We ran optB88-vdW on rev-vdW-DF2 geometries on an ordered monolayer of the phosphonic acid C12H24F3O3P (R-PO(OH)2 → RPO3H* + ½ H2, R = 12,12,12-trifluorododecyl) on pristine Au(111) (3.43 × 10¹⁴ molecules/cm², 1 per cell) (remark: this kind of calculation missed its lab check; such changes were mostly too negative; noisy by about 0.05 eV; without the herringbone reconstruction) and found that its work function change upon coating is -0.03 eV. We ran optB86b-vdW on r2SCAN geometries on Si migration by the vacancy mechanism in NbC (Fm-3m) (on C's site, paired with a vacancy of C) (remark: the same calculation in r2SCAN missed its lab check) and found that its activation energy for diffusion with a frozen-in vacancy concentration is 2.50 eV. When O_i point defect near the interface of a-HfO2 on a-In2O3 (amorphous In2O3 layer, 6.9 Å away from interface 1, bonded to 2 oxygen when the charge is +2 and to 4 indium when it is -2) is calculated with HSE06 (remark: one site in one model; a metastable level; the glass itself may hold the carrier; its depth differs with its charge; this method missed its lab check; includes rebonding), the Franck–Condon (vertical) transition level from charge -1 to -2, above Ev of a-In2O3 is 3.00 eV, the reorganisation energy released in charge state -2 after vertical charge transition from -1 is 1.80 eV, the Franck–Condon (vertical) transition level from charge -2 to -1, above Ev of a-In2O3 is 0.22 eV, the reorganisation energy released in charge state -1 after vertical charge transition from -2 is 0.97 eV and the ΔQ (-1/-2) is 10.8 amu^½ Å. We ran ωB97M-V/SMD//B3LYP-D4 with 12 explicit outer waters on the aqueous [Ag(C3H3O4)(H2O)3] complex (tetrahedral, singlet, ligand bound by 1 carboxyl O, protonated at carboxyl O; ligand, in any protonation state: malonate) and found that its total IAO charge on the outer water molecules is 0.01 e. When a Zn atom (bonded to 4 O; 3.35 Å from the defect) at interstitial H (charge -1; as H on metal; nearest metals Zn at 1.6 Å, Ga at 1.7 Å, Ga at 3.1 Å, Zn at 3.2 Å and Zn at 3.4 Å) in amorphous Ga-Zn oxide (Ga:Zn = 1:5) is calculated with r2SCAN (remark: not checked against measurements; a learned potential made the glass; usually not the lowest form at this charge; without the cell's charged background, about 0.2 eV higher per unit of positive charge; with the core hole its sign may differ), the initial-state Zn 1s core-level binding energy shift relative to the Zn average in the defect-free film is 0.09 eV and the Zn 1s binding energy shift in the initial-state approximation, relative to the same atom without the defect is -0.15 eV. We ran r2SCAN+rVV10 on a surface Co atom (bonded to 7 Si, and to Ga of the adsorbate; 0.6 Å below the adsorbate-free surface's top heavy atom) beside reacted GaCl3 (split into Cl2Ga (on Co and Si) and Cl (on Co and Si)) on CoSi2(111) (bare, Si-Co-Si termination) (surface coverage 0.91 nm⁻²) (remark: other products may be lower) and found that its min. Co-Si bond distance is 2.27 Å, its maximum bond distance r_max(Co–Si) is 2.36 Å and its Co–Ga(ads) bond length is 2.27 Å. When Al(CH3)2Cp adsorbed on Al-terminated D023-ZrAl3(110) is calculated with r2SCAN+rVV10//rev-vdW-DF2 (remark: the same calculation in rev-vdW-DF2 missed its lab check; some starts fell apart, so it may be short-lived), the formation energy (against Al(CH3)2Cp(g)) is -1.59 eV and the reaction energy of formation from solid aluminum, gaseous CH4 and gaseous H2 is 6.30 eV. When an O vacancy near the interface of amorphous HfO2 on amorphous SiO2 (0.3 Å into the amorphous HfO2 from interface 1) is calculated with HISS (remark: one site in one model; the glass itself may hold the carrier; the same calculation in HSE06 missed its lab check), the 0/-1 CTL referenced to the VBM of amorphous HfO2 is 5.57 eV and the -1/-2 CTL referenced to the VBM of amorphous HfO2 is 5.71 eV. We ran r2SCAN ΔSCF on r2SCAN+rVV10 geometries on an F atom (bonded to Ta; one of 3 alike) of intact adsorbed TaF5 on amorphous HfO2 with 6.7 OH groups/nm² (surface coverage 0.84 nm⁻²) (remark: not checked against measurements; one small patch, and a learned potential made the glass) and found that its F 1s CLS relative to gas-phase TaF5 (F bonded to Ta, averaged over 5 atoms) is -3.39 eV, its initial-state contribution to the F 1s core-level shift relative to F bonded to Ta in gaseous TaF5, a mean over 5 such atoms is -2.08 eV and its final-state relaxation contribution to the F 1s core-level binding-energy shift vs. gaseous TaF5 (F bonded to Ta, mean over 5 such atoms) is -1.31 eV. When an O atom (bonded to 1 In and 2 Zn; 2.89 Å from the defect) at interstitial H (charge -1; as H on metal; nearest metals Zn at 1.7 Å, Zn at 1.8 Å, Zn at 2.2 Å, Zn at 2.7 Å and Zn at 2.7 Å) in amorphous indium-zinc oxide (1:5 In:Zn) is calculated with HSE06 on r2SCAN geometries (remark: such values missed their lab check; a learned potential made the glass; usually not the lowest form at this charge), the ¹⁷O quadrupolar coupling constant C_Q is 4.85 MHz. When the transition state of the gas-phase abstraction Ta(CH3O)5 + O → Ta(CH3O)4(HCHO) + OH (triplet path) is calculated with ωB97X-D3(BJ), the net spin population on the first reactant fragment is 0.94. When a 3-atom Sn cluster on monolayer h-BN (unreacted with the surface) is calculated with PBEsol (remark: the same calculation in r2SCAN+rVV10 missed its lab check), the E_upright/heaped − E_flat is 0.03 eV. We ran PBE0-D3(BJ)//ωB97X-D3(BJ) on the reaction of Ta(CH3)Cl2I2 with HI to form TaCl2I3 and CH4 in the gas phase (remark: the same calculation in ωB97M-V missed its lab check on activation energies) and found that its activation enthalpy at 298 K relative to the separated reactants on the singlet surface is 22.6 kJ mol⁻¹. When (100) cleavage through a layer of substitutional Ni on Cu sites in Cu (Fm-3m) (Γ_Ni = 3.92 nm⁻² (1 per 4 primitive 2D cells), cell charge q = 0, cleaved between atomic planes spaced by 1.79 Å) is calculated with r2SCAN (remark: not checked against measurements), the change in rigid work of separation per Ni atom relative to the pure crystal is 0.40 eV, the maximum traction under rigid separation is 25.4 GPa and the relative change in maximum cleavage stress compared with the pristine crystal is 7.9 %. We ran PBEsol on HSE06 geometries on the (Sc_Hf–W_Hf) defect complex in HfZrO4 (Pc) (polar orthorhombic phase, Hf and Zr in alternate (001) planes, charge 0, spin 1/2, about C1 symmetry, nucleus: Zr with 7 O at 2.03 to 2.27 Å, 3.41 Å from the atom with the most spin) and found that its atomic spin population (Voronoi partitioning) is 0.014 electrons. We ran ωB97M-V/SMD//B3LYP-D4 on NH4⁺-assisted cleavage by F⁻ of the Si–Ge bond in a Si(GeH3)3-GeH3 cluster representing SiGe in water (with 3 extra water molecules treated explicitly, 1 mol L⁻¹ preassembled etchant, via an associative pathway) (remark: this method missed its lab check) and found that its ΔG of the product complex vs. separated reactants (25 °C) is 9.1 kJ mol⁻¹. When one HF molecule in amorphous GeSe2 is calculated with PBE0-D3(BJ) on r2SCAN+rVV10 geometries (remark: not checked against measurements; a learned potential made the glass; in some cells a lower path may be missing, or what the saddle joins is unconfirmed, or the top is approximate, as no saddle converged), the median permeation barrier over 5 cells (highest point on the lowest-barrier path through the glass, relative to the free gas) is 0.04 eV and the median migration energy Em of 5 model cells (deepest site to the peak of the lowest-barrier path across the glass) is 0.42 eV. We ran PBEsol on the band of the Ge-H stretch of GeH bonded to three Si (one mode per cell) at the reacting site after the step O-H* + SiMe3(NMe2) → O-SiMe3* + HNMe2 on Si0.5Ge0.5(100) with OH on the Si atom and H on the Ge atom of every dimer, alternating sides along the row (cell covering 1.2 square nanometres) (remark: one random arrangement of the alloy; the product may have lower forms) and found that its harmonic wavenumber is 2026 cm^-1. We ran RPBE//rev-vdW-DF2 on an adlayer of atomic Al on Al/Cu-terminated η2-CuAl(001) (axes b < c < a) (1.23 nm² of surface per periodic cell) (remark: not checked against measurements) and found that its average formation energy per adsorbed species at 0.8 per square nanometre, referred to solid aluminum is 0.23 eV, its average formation energy per adsorbed species at 2.4 per square nanometre, referred to solid aluminum is 0.03 eV, its average formation energy per adsorbed species at 4.1 per square nanometre, referred to solid aluminum is 0.02 eV, its average formation energy per adsorbed species at 6.5 per square nanometre, referred to solid aluminum is 0.02 eV, its average formation energy per adsorbed species at 8.1 per square nanometre, referred to solid aluminum is 0.02 eV and its average formation energy per adsorbed species at 10.6 per square nanometre, referred to solid aluminum is 0.02 eV. We ran r2SCAN+rVV10 on Ba substituting for Al at the 180° domain wall on (11-20) in wurtzite AlN (armchair IDB, q = -1, 1 defect per 107 Å² of wall, rigid planar wall motion) (remark: not checked against measurements) and found that its domain-wall motion barrier without the defect, for the same wall area is 2.042 eV. We ran r2SCAN on HSE06 geometries on the (C_Ge–V_Ge) defect complex in diamond-cubic Ge (at the measured lattice, charge -1, spin 1/2, about Cs symmetry, nucleus: Ge with 4 Ge at 2.45 Å, 6.42 Å from the atom with the most spin, mean of 2 alike) (remark: sensitive to the k-mesh; the isotropic part lacks core polarization) and found that its a_iso(⁷³Ge) is -2.17 MHz and its ⁷³Ge anisotropic hf coupling A_aniso (A∥ = A_iso + 2A_aniso) is -0.63 MHz. We ran RPBE ΔSCF on r2SCAN+rVV10 geometries on a surface W atom (bonded to 10 W, and to 2 C and Ru of the adsorbate; 0.1 Å above the adsorbate-free surface's top heavy atom) beside intact adsorbed RuCp2 on pristine W(110) (surface coverage 0.88 nm⁻²) (remark: its lab check passed, but had no case like this; partly dissociated, with a bond stretched by over 18%) and found that its W 4f7/2 binding energy shift relative to the substrate peak is -0.01 eV. We ran r2SCAN molecular dynamics on the recoil ejection of H from the surface of initially bare Si(100), with buckled dimers (p(2×2)), then modified (added HCl: 5.1 per nm²) (kick along the outward normal to the H atom, which has 1 H-Si bond to the surface and lies 0.81 Å below the highest atom, 1.18 nm² cell at 0 K, one trajectory after a recoil of 3.906 eV) and found that its force on H at 2.05 fs (positive back toward the surface) is 2.79 eV/Å, its force on H at 4.59 fs (positive back toward the surface) is 2.75 eV/Å, its force on H at 8.18 fs (positive back toward the surface) is 1.22 eV/Å, its force on H at 14.9 fs (positive back toward the surface) is 0.54 eV/Å, its force on H at 49.8 fs (positive back toward the surface) is -0.08 eV/Å and its force on H at 73.58 fs (positive back toward the surface) is -0.12 eV/Å. When AbC/AbC-stacked SnSSe over ZrSe2 (S, Sn and Se planes from the bottom up) (stacking sequence read from the bottom up, capital letters denote anions, lattice-matched by strain) is calculated with optB86b-vdW (remark: not checked against measurements; sensitive to the choice of valence shells), the interlayer distance between facing atomic planes is 2.884 Å.